{"compound": "h-boron nitride", "space_group": "P6₃/mmc, hexagonal", "system": "In dopant on a B site", "method": "DD-RSH-CAM", "shortest In–N separation, defect charge +1 [Å]": 1.98, "indium displacement from the lattice site in the +1 charge state [Å]": 1.21, "shortest In–N separation, defect charge 0 [Å]": 1.96, "indium displacement from the lattice site in the 0 charge state [Å]": 1.17, "shortest In–N separation, defect charge -2 [Å]": 2.09, "indium displacement from the lattice site in the -2 charge state [Å]": 0.99}